{"compound": "FeCoNi3", "space_group": "R3m", "system": "(11-20) surface, 8.6 Å film", "method": "DFT-LDA", "work function [eV]": 4.29}
{"compound": "(101̄0) Hf₂N surface", "space_group": "P3̄m1", "system": "film thickness 13.9 Å", "method": "r2SCAN+SOC", "work function [eV]": 3.68}